OH-terminated α-cristobalite SiO2(101) with 4.9 single Si-OH groups per nm², band of the antisymmetric deformation of CH3 bonded to N (12 modes per cell) at the reacting site after the step O-SiMe3* + Sn(NMe2)4 → O-Sn(NMe2)3* + SiMe3(NMe2) (earlier: SiMe3(NMe2) binds at O-H and loses NMe2 as HNMe2), 1.6 nm² cell by PBEsol (remark: not checked against measurements; the product may have lower forms) => infrared intensity I⊥ (per cell, field perpendicular to the surface plane) 37 km/mol